{"compound": "HfVSnS6", "space_group": "P3m1", "system": "no spin", "method": "rev-vdW-DF2", "V/N [Å^3/atom]": 20.7}
{"compound": "InAl5P2As4", "space_group": "P3m1", "system": "(0001)-plane biaxial strain: -1.5%, cell clamped out of plane", "method": "HLE17", "absorption edge at α = 10 μm⁻¹ [eV]": 2.981, "optical reflectivity at a wavelength of 589 nm [%]": 25.31, "n at 589 nm": 3.022, "imaginary part of the refractive index at 589 nm": 0.099, "n at 193 nm": 1.913, "imaginary part of the refractive index at 193 nm": 2.611}